First-principles data

According to r2SCAN+rVV10, Pu$_{2}$MgCs$_{2}$Se$_{6}$ in C2/m, no. 12 has an electron density-of-states effective mass of 11 mₑ, an effective density of states in the conduction band at 300 K of 9.1e+20 cm^-3, a splitting between the lowest CB and the next like-spin CB of 0.00 eV, an energy separation to the opposite-spin conduction band minimum of 1.40 eV, an effective hole mass of 3.2 mₑ and a density of states effective mass of holes of 2.4 mₑ.

According to r2SCAN+rVV10, MgAsSe$_{3}$ in R-3, no. 148 has an electron density-of-states effective mass of 2.9 mₑ, an effective density of states in the conduction band at 300 K of 1.2e+20 cm^-3, an energy separation between the two lowest conduction bands of 0.16 eV, an effective hole mass of 1.2 mₑ, a density of states effective mass of holes of 4.1 mₑ and a N$_{v}$ at 300 K of 2.1e+20 cm^-3.